RPBE//r2SCAN+rVV10 gives the reaction HBr(g) → Br(surface) + 1/2 H2(g) on initially clean RuAl(110) after adsorption of 8.0 Br atoms per nm² (simulation cell with a 1.00 nm² cross-section parallel to the surface) (remark: r2SCAN+rVV10 missed its lab check; r2SCAN+rVV10's magnetism here may be an artefact) a ΔEr averaged over coverage from 0 to this value of -0.94 eV.

rev-vdW-DF2//r2SCAN+rVV10 gives the reaction Br(g) → Br(surface) on initially bare TiN(100), after adsorbing 8.4 Br per nm² (0.71 nm² cell) (remark: not checked against measurements) a ΔEr averaged over coverage from 0 to this value of -2.88 eV.

r2SCAN+rVV10 gives the reaction H(surface) + 1/2 Br2(g) → Br(surface) + 1/2 H2(g) on Si(110):H, one H on each top Si atom, after substituting Br for 9.6 H per nm² (simulation cell with a 1.25 nm² cross-section parallel to the surface) (remark: this method missed its lab check on metals; a rebuilt layer, which a real surface needn't reach) a ΔEr averaged over coverage from 0 to this value of -1.16 eV.

RPBE//r2SCAN+rVV10 gives the reaction HBr(g) → Br(surface) + 1/2 H2(g) on Cu(110) surface carrying 2.8 adsorbed bromine atoms per nm², with no termination before adsorption (simulation cell with a 0.72 nm² cross-section parallel to the surface) (remark: r2SCAN+rVV10 missed its lab check) a ΔEr averaged over coverage from 0 to this value of -1.15 eV.

RPBE//r2SCAN+rVV10 gives the reaction S(g) → S(surface) on Ni(100) surface carrying 16.7 adsorbed sulfur atoms per nm², with no termination before adsorption (simulation cell with a 0.96 nm² cross-section parallel to the surface) (remark: r2SCAN+rVV10 missed its lab check; a rebuilt layer, which a real surface needn't reach; its electronic state is in doubt) a ΔEr averaged over coverage from 0 to this value of -4.00 eV.

RPBE//r2SCAN+rVV10 gives the reaction H(g) → H(surface) on initially bare wurtzite ZnO(10-10), after adsorbing 8.9 H per nm² (1.34 nm² cell) (remark: not checked against measurements) a ΔEr averaged over coverage from 0 to this value of -2.50 eV.

rev-vdW-DF2//r2SCAN+rVV10 gives the reaction 1/2 Cl2(g) → Cl(surface) on Ag(111) surface carrying 20.8 adsorbed chlorine atoms per nm², with no termination before adsorption (simulation cell with a 0.86 nm² cross-section parallel to the surface) (remark: r2SCAN+rVV10 missed its lab check; a rebuilt layer, which a real surface needn't reach) a ΔEr averaged over coverage from 0 to this value of -1.13 eV and a coverage-averaged reaction energy, 13.9 nm⁻² → this coverage of -0.91 eV.

r2SCAN+rVV10 gives the reaction 1/2 H2(g) → H(surface) on rearranged form of bare C54-TiSi2(001), after adsorbing 5.1 H per nm² (1.57 nm² cell) (remark: not checked against measurements) a ΔEr averaged over coverage from 0 to this value of -0.21 eV and a coverage-averaged reaction energy, 3.8 nm⁻² → this coverage of -0.18 eV.

rev-vdW-DF2//r2SCAN+rVV10 gives the reaction 1/2 H2(g) → H(surface) on Rh(111) surface carrying 4.0 adsorbed hydrogen atoms per nm², with no termination before adsorption (simulation cell with a 0.75 nm² cross-section parallel to the surface) (remark: r2SCAN+rVV10 missed its lab check; r2SCAN+rVV10's magnetism here may be an artefact) a ΔEr averaged over coverage from 0 to this value of -0.52 eV and a coverage-averaged reaction energy, 1.3 nm⁻² → this coverage of -0.52 eV.

r2SCAN+rVV10 predicts that the reaction HCl(g) → HCl(surface, split or whole) on (111) surface of cubic bixbyite Y2O3, initially clean, following adsorption of 3.1 HCl nm⁻² (simulation cell with a 1.94 nm² cross-section parallel to the surface) (remark: not checked against measurements; a rebuilt layer, which a real surface needn't reach) has a ΔEr averaged over coverage from 0 to this value of -2.90 eV and a coverage-averaged reaction energy, 1.5 nm⁻² → this coverage of -2.40 eV.

r2SCAN+rVV10 gives the reaction HCl(g) → Cl(surface) + 1/2 H2(g) on Cl/c-TaN(100) (cubic phase) with 15.6 Cl atoms nm⁻² adsorbed on the originally clean surface (simulation cell with a 0.77 nm² cross-section parallel to the surface) (remark: not checked against measurements; a rebuilt layer, which a real surface needn't reach; r2SCAN+rVV10's magnetism here may be an artefact; the slab may be too thin; the starting surface has a lower form) a ΔEr averaged over coverage from 0 to this value of -1.46 eV.

RPBE//r2SCAN+rVV10 predicts that the reaction 2 N(surface) + 3 H2O(g) → 3 O(surface) + 2 NH3(g) on rearranged form of bare β-Si3N4(0001), after replacing 2 N by 3 O at 0.7 places per nm² (simulation cell with a 1.50 nm² cross-section parallel to the surface) (remark: not checked against measurements; its edge-sharing tetrahedra may be unusually reactive) has a ΔEr averaged over coverage from 0 to this value of -4.10 eV.

rev-vdW-DF2//r2SCAN+rVV10 gives the reaction F(g) → F(surface) on initially bare CoSi2(111), ending in a Si-Co-Si trilayer, after adsorbing 0.9 F per nm² (simulation cell with a 1.10 nm² cross-section parallel to the surface) (remark: not checked against measurements) a ΔEr averaged over coverage from 0 to this value of -4.94 eV.

rev-vdW-DF2//r2SCAN+rVV10 predicts that the reaction OH(surface) + HF(g) → F(surface) + H2O(g) on Si0.5Ge0.5(100), with OH on each dimer's Si and H on its Ge, on alternate sides of the row, after replacing 1.6 OH per nm² by F (simulation cell with a 1.23 nm² cross-section parallel to the surface) (remark: r2SCAN+rVV10 missed its lab check on metals; one random arrangement of the alloy) has a ΔEr averaged over coverage from 0 to this value of -0.39 eV and a coverage-averaged reaction energy, 0.8 nm⁻² → this coverage of -0.39 eV.

rev-vdW-DF2//r2SCAN+rVV10 gives the reaction 1/2 F2(g) → F(surface) on initially bare Mo(100), after adsorbing 2.5 F per nm² (0.79 nm² cell) (remark: r2SCAN+rVV10 missed its lab check; a rebuilt layer, which a real surface needn't reach; r2SCAN+rVV10's magnetism here may be an artefact) a ΔEr averaged over coverage from 0 to this value of -4.29 eV and a coverage-averaged reaction energy, 1.3 nm⁻² → this coverage of -4.26 eV.

r2SCAN+rVV10 gives the reaction N(g) → N(surface) on Ru(0001) surface carrying 7.9 adsorbed nitrogen atoms per nm², with no termination before adsorption (simulation cell with a 0.76 nm² cross-section parallel to the surface) (remark: this method missed its lab check) a ΔEr averaged over coverage from 0 to this value of -5.58 eV.

rev-vdW-DF2//r2SCAN+rVV10 predicts that the reaction OH(surface) + HF(g) → F(surface) + H2O(g) on hydroxylated (0001) face of hexagonal-phase La2O3 in a rearranged configuration with OH, after exchanging 0.8 OH per square nanometer for fluorine (simulation cell with a 1.20 nm² cross-section parallel to the surface) (remark: not checked against measurements) has a ΔEr averaged over coverage from 0 to this value of -0.89 eV.

r2SCAN+rVV10 gives the reaction OH(surface) + HCl(g) → Cl(surface) + H2O(g) on 4H-SiC(0001) surface with one OH on every topmost Si atom, after substitution of Cl for 1.0 OH per nm² (simulation cell with a 0.98 nm² cross-section parallel to the surface) (remark: this method missed its lab check on metals; on the hexagonally stacked one of this polytype's two terraces; the starting surface has a lower form) a ΔEr averaged over coverage from 0 to this value of 0.40 eV.

HSE06//r2SCAN+rVV10 predicts that the reaction OH(surface) + 1/2 Br2(g) → Br(surface) + 1/2 O2(g) + 1/2 H2(g) on GaN(0001), with OH on three in four of the top Ga atoms and H2O on the rest, after replacing 1.0 OH per nm² by Br (1.05 nm² cell) (remark: not checked against measurements; the polar slab has an unscreened field; the starting surface has a lower form) has a ΔEr averaged over coverage from 0 to this value of 1.38 eV.

HSE06//r2SCAN+rVV10 gives the reaction HF(g) → HF(surface, split or whole) on rearranged OH-bearing amorphous Ta2O5 surface at an adsorbed HF coverage of 1.6 nm⁻² (simulation cell with a 1.27 nm² cross-section parallel to the surface) (remark: not checked against measurements; one patch of a glass that a learned potential made) a ΔEr averaged over coverage from 0 to this value of -1.23 eV and a coverage-averaged reaction energy, 0.8 nm⁻² → this coverage of -1.37 eV.

HSE06//r2SCAN+rVV10 gives the reaction HF(g) → HF(surface, split or whole) on initially bare a-InGaZnO4 with 1.7 HF adsorbed per nm² (simulation cell with a 1.16 nm² cross-section parallel to the surface) (remark: not checked against measurements; a rebuilt layer, which a real surface needn't reach; one patch of a glass that a learned potential made) a ΔEr averaged over coverage from 0 to this value of -1.64 eV and a coverage-averaged reaction energy, 0.9 nm⁻² → this coverage of -1.77 eV.

r2SCAN+rVV10 predicts that the reaction HBr(g) → HBr(surface, split or whole) on initially bare HfO2(-111) (monoclinic phase) + 1.5 HBr/nm² adsorbed (simulation cell with a 1.31 nm² cross-section parallel to the surface) (remark: not checked against measurements) has a ΔEr averaged over coverage from 0 to this value of -2.28 eV and a coverage-averaged reaction energy, 0.8 nm⁻² → this coverage of -2.26 eV.

r2SCAN+rVV10 predicts that the reaction Cl(g) → Cl(surface) on W(110) surface carrying 3.5 adsorbed chlorine atoms per nm², with no termination before adsorption (simulation cell with a 0.85 nm² cross-section parallel to the surface) (remark: this method missed its lab check) has a ΔEr averaged over coverage from 0 to this value of -4.39 eV.

HSE06//r2SCAN+rVV10 gives the reaction 1/2 H2(g) → H(surface) on initially clean AlN(10-10) after adsorption of 4.3 H atoms per nm² (simulation cell with a 0.93 nm² cross-section parallel to the surface) (remark: not checked against measurements) a ΔEr averaged over coverage from 0 to this value of -0.94 eV and a coverage-averaged reaction energy, 2.2 nm⁻² → this coverage of -1.04 eV.

RPBE//r2SCAN+rVV10 predicts that the reaction HF(g) → HF(surface, split or whole) on hydroxylated (111) face of MgO carrying 13.1 bridge-bonded OH groups per square nanometer, onto which 1.1 HF per square nanometer have been adsorbed (simulation cell with a 0.92 nm² cross-section parallel to the surface) (remark: not checked against measurements; a rebuilt layer, which a real surface needn't reach) has a ΔEr averaged over coverage from 0 to this value of -1.32 eV.

RPBE//r2SCAN+rVV10 gives the reaction HCl(g) → HCl(surface, split or whole) on HCl-adsorbed hydroxylated β-Ga2O3(010) (5.8 HCl/nm² on a surface with 5.8 terminal and 5.8 bridging OH/nm²) (simulation cell with a 1.37 nm² cross-section parallel to the surface) (remark: not checked against measurements; a rebuilt layer, which a real surface needn't reach) a ΔEr averaged over coverage from 0 to this value of -0.67 eV and a coverage-averaged reaction energy, 4.4 nm⁻² → this coverage of -1.28 eV.

r2SCAN+rVV10 gives the reaction Br(g) → Br(surface) on initially bare Pt(111), after adsorbing 11.2 Br per nm² (0.80 nm² cell) (remark: this method missed its lab check; a rebuilt layer, which a real surface needn't reach; r2SCAN+rVV10's magnetism here may be an artefact) a ΔEr averaged over coverage from 0 to this value of -2.38 eV.

RPBE//r2SCAN+rVV10 gives the reaction H(g) → H(surface) on initially bare diamond(100), with symmetric dimers (2×1), after adsorbing 15.8 H per nm² (1.01 nm² cell) (remark: r2SCAN+rVV10 missed its lab check on metals; r2SCAN+rVV10's magnetism here may be an artefact) a ΔEr averaged over coverage from 0 to this value of -4.08 eV.

r2SCAN+rVV10 predicts that the reaction 1/2 Cl2(g) → Cl(surface) on Pd(110) surface carrying 7.0 adsorbed chlorine atoms per nm², with no termination before adsorption (simulation cell with a 0.86 nm² cross-section parallel to the surface) (remark: this method missed its lab check; its electronic state is in doubt; r2SCAN+rVV10's magnetism here may be an artefact) has a ΔEr averaged over coverage from 0 to this value of -2.00 eV and a coverage-averaged reaction energy, 4.7 nm⁻² → this coverage of -1.73 eV.

HSE06//r2SCAN+rVV10 predicts that the reaction OH(surface) + 1/2 F2(g) → F(surface) + 1/2 O2(g) + 1/2 H2(g) on hydroxylated monoclinic ZrO2(-111) surface bearing 4.5 bridging OH/nm², after 3.0 OH/nm² were substituted by F (simulation cell with a 1.33 nm² cross-section parallel to the surface) (remark: not checked against measurements) has a ΔEr averaged over coverage from 0 to this value of -0.83 eV.

rev-vdW-DF2//r2SCAN+rVV10 predicts that the reaction O(surface) + H2S(g) → S(surface) + H2O(g) on initially bare bixbyite In2O3(111), after replacing 3.4 O per nm² by S (simulation cell with a 1.78 nm² cross-section parallel to the surface) (remark: not checked against measurements) has a ΔEr averaged over coverage from 0 to this value of -1.13 eV and a coverage-averaged reaction energy, 1.7 nm⁻² → this coverage of -1.03 eV.

rev-vdW-DF2//r2SCAN+rVV10 predicts that the reaction 1/2 N2(g) → N(surface) on Al(110) surface carrying 13.3 adsorbed nitrogen atoms per nm², with no termination before adsorption (simulation cell with a 0.90 nm² cross-section parallel to the surface) (remark: r2SCAN+rVV10 missed its lab check; a rebuilt layer, which a real surface needn't reach) has a ΔEr averaged over coverage from 0 to this value of -2.20 eV and a coverage-averaged reaction energy, 8.9 nm⁻² → this coverage of -2.72 eV.